Calculated properties

r2SCAN+rVV10 gives the etch step (*O)SiF3 + HF(g) + NH3(g) → *OH + NH3(g) + SiF4(g) (HF breaking the last Si-O back bond, with NH3 as the proton's relay) on α-cristobalite SiO2(101) with 4.9 single silanols per nm² (1.63 nm² cell) a newly formed O–H bond distance in the product state of 0.96 angstrom.